Computed values

## LaPt4Si (space group Cmmm), on the lattice of LaNi4Si
DFT-r2SCAN results
DOS near E<sub>F</sub> (about ±0.2 eV): 0.393 states/eV per atom

## RhO<sub>2</sub> (space group R-3m, no. 166)
rev-vdW-DF2 results
DOS near E<sub>F</sub> (about ±0.2 eV): 0.955 states/eV per atom
avg. Fermi velocity v<sub>F</sub>: 2.024 10⁵ m/s

## Co<sub>2</sub>NiAg<sub>3</sub> (space group P3m1, no. 156), (0001)-plane biaxial strain: +2%
OFR2 results
DOS near E<sub>F</sub> (about ±0.2 eV): 0.880 states/eV per atom
spin polarization ratio near the Fermi energy: -64.27 %
max. atomic spin moment m<sub>s</sub>: 1.874 Bohr magnetons

## MAX-phase Zr<sub>2</sub>InN, ε_[0001] = +0.5%, uniaxial
r²SCAN+SOC results
DOS near E<sub>F</sub> (about ±0.2 eV): 0.405 states/eV per atom
elastic strain energy: 0.248 meV atom⁻¹
longitudinal stress in uniaxial tension (+) or compression (−): 0.862 GPa

## Cd2SnPbAs2Sb2 (space group P1)
OFR2 results
DOS near E<sub>F</sub> (about ±0.2 eV): 0.051 states/eV per atom

## Ti3Pd2NiGa2Al (space group Amm2)
DFT-r2SCAN results
DOS near E<sub>F</sub> (about ±0.2 eV): 0.599 states/eV per atom

## ZnMnSi (space group P4/nmm)
DFT-r2SCAN results
remark: not the ground state
DOS near E<sub>F</sub> (about ±0.2 eV): 0.451 states/eV per atom
spin polarization ratio near the Fermi energy: -36.72 %
isotropic shear modulus μ (Hill approximation): 61.11 GPa
aggregate Young's modulus Y (VRH): 156.4 GPa
single-crystal elastic constant C11: 190.3 GPa
single-crystal elastic constant C12: 67.62 GPa

## W2B (space group I4/mcm), +1.8% shear strain between [001] and [100]
rev-vdW-DF2 results
DOS near E<sub>F</sub> (about ±0.2 eV): 0.573 states/eV per atom

## NbW<sub>2</sub>Pt<sub>2</sub>Al<sub>4</sub> (space group C222, no. 21)
optB86b-vdW results
remark: doubtful: the average over energy may be far from the value at the Fermi level itself, and can even change the other way
DOS near E<sub>F</sub> (about ±0.2 eV): 0.705 states/eV per atom

## La<sub>2</sub>Ti<sub>2</sub>HfZrPt<sub>4</sub> (space group C222, no. 21), using the La<sub>2</sub>Sc<sub>2</sub>HfZrPt<sub>4</sub> cell parameters
HSEsol+SOC results
DOS near E<sub>F</sub> (about ±0.2 eV): 0.644 states/eV per atom

## Ge2Si (space group I4/mmm)
r²SCAN-L results
DOS near E<sub>F</sub> (about ±0.2 eV): 0.450 states/eV per atom
avg. Fermi velocity v<sub>F</sub>: 10.99 10⁵ m/s

## MgY2Pd3 (space group P4/mmm)
DFT-HSE06 results
remark: doubtful: the k-mesh, or the interpolation on it, may be too coarse
DOS near E<sub>F</sub> (about ±0.2 eV): 0.415 states/eV per atom

## Ge3S4Te2 (space group P3m1), +1% biaxial strain in the (0001) plane
r²SCAN+rVV10 results
DOS near E<sub>F</sub> (about ±0.2 eV): 0.502 states/eV per atom

## Si<sub>5</sub>C<sub>3</sub> (space group P-4m2, no. 115), at 6 GPa
DFT (LDA) results
remark: doubtful
DOS near E<sub>F</sub> (about ±0.2 eV): 0.227 states/eV per atom

## Fe6SnSi (space group P4/mmm), +1.2% uniaxial strain along [110]
DFT-PBEsol results
DOS near E<sub>F</sub> (about ±0.2 eV): 0.802 states/eV per atom
spin polarization ratio near the Fermi energy: -24.56 %
max. atomic spin moment m<sub>s</sub>: 2.607 Bohr magnetons
elastic strain energy: 0.617 meV atom⁻¹
longitudinal stress in uniaxial tension (+) or compression (−): 1.087 GPa

## Sn<sub>2</sub>TaSe<sub>4</sub>Te<sub>2</sub> (space group P3m1, no. 156)
TM results
DOS near E<sub>F</sub> (about ±0.2 eV): 0.515 states/eV per atom

## Ba<sub>2</sub>PtCuSb<sub>2</sub> (space group P-6m2, no. 187), (0001)-plane biaxial strain: -1.5%
DFT-r2SCAN results
DOS near E<sub>F</sub> (about ±0.2 eV): 0.357 states/eV per atom
elastic strain energy: 6.813 meV atom⁻¹
mean in-plane stress σ<sub>∥</sub> (positive = tensile): -2.498 GPa

## YIrGe<sub>2</sub> (space group Cmcm, no. 63)
rMS-RPBEl results
DOS near E<sub>F</sub> (about ±0.2 eV): 0.406 states/eV per atom

## HfCr<sub>4</sub>Al<sub>3</sub> (space group P4/mmm, no. 123), using the TaCr<sub>4</sub>Al<sub>3</sub> cell parameters
DFT-HSE06 results
DOS near E<sub>F</sub> (about ±0.2 eV): 0.347 states/eV per atom
spin polarization ratio near the Fermi energy: -58.58 %
max. atomic spin moment m<sub>s</sub>: 3.181 Bohr magnetons

## anti-CdI2-type Ti<sub>2</sub>O, ε_[1-100] = -2%, uniaxial
DFT-r2SCAN results
DOS near E<sub>F</sub> (about ±0.2 eV): 0.330 states/eV per atom
avg. Fermi velocity v<sub>F</sub>: 4.145 10⁵ m/s
elastic strain energy: 4.774 meV atom⁻¹
longitudinal stress in uniaxial tension (+) or compression (−): -5.949 GPa

## Ge5Si4C (space group Imm2), at 5 GPa
DFT-r2SCAN results
DOS near E<sub>F</sub> (about ±0.2 eV): 0.036 states/eV per atom

## HfNb<sub>2</sub>P (space group Cmcm, no. 63)
DFT (LDA) results
DOS near E<sub>F</sub> (about ±0.2 eV): 0.465 states/eV per atom

## Zr2CoZn (space group P4/mmm)
r²SCAN+rVV10 results
remark: not the ground state; doubtful
DOS near E<sub>F</sub> (about ±0.2 eV): 0.716 states/eV per atom
avg. Fermi velocity v<sub>F</sub>: 3.279 10⁵ m/s

## Cu<sub>6</sub>Sn (space group R-3m, no. 166)
LDA (VWN) results
DOS near E<sub>F</sub> (about ±0.2 eV): 0.291 states/eV per atom